At the PET-OMat-S (machine-learned potential) level, hcp cobalt metal (space group P63/mmc) (-2% [1-100] uniaxial strain) shows a lowest zone-center optical phonon frequency (negative if imaginary) of 152.0 1/cm.

According to PET-OMat-S (machine-learned potential), paramontroseite vanadium(IV) oxide (remark: doubtful: it relaxed to a cell whose proportions differ from the given one's by over 8%) has a lowest zone-center optical phonon frequency (negative if imaginary) of 85.12 1/cm.

At the PBEsol level, orthorhombic Al3CuNi2 (space group Cmmm) (at 20 gigapascals) shows a lowest zone-center optical phonon frequency (negative if imaginary) of 99.29 1/cm.

According to r2SCAN, In2Al2P3Sb (space group R3m) (on the lattice of Ga2Al2P3Sb) has a lowest zone-center optical phonon frequency (negative if imaginary) of 30.66 1/cm.

At the PET-OMAD-S (machine-learned potential) level, trigonal HgZnSeTe (space group P3m1) shows a lowest zone-center optical phonon frequency (negative if imaginary) of 20.43 1/cm.

At the PBEsol level, orthorhombic SnHgAg2S2Se2 (space group Fmm2) (-1.2% (001) biaxial strain) shows a lowest zone-center optical phonon frequency (negative if imaginary) of 19.30 1/cm.

According to PBEsol, monoclinic Bi5Ti2Se12 (space group C2/m) has a lowest zone-center optical phonon frequency (negative if imaginary) of 21.33 1/cm.

According to PBEsol, trigonal Al3InN2As2 (space group P3m1) (at 10 gigapascals) has a lowest zone-center optical phonon frequency (negative if imaginary) of 32.70 1/cm.